DFT results

formula, theory, remark, E_c(Cd0.0625Mg0.9375S0.75Se0.25) - E_c(Si0.09375Ge0.90625) [eV]
Si0.09375Ge0.90625/Cd0.0625Mg0.9375S0.75Se0.25 on GaAs(110), HSE06+SOC, this method failed a lab check: barrier for electrons, 0.345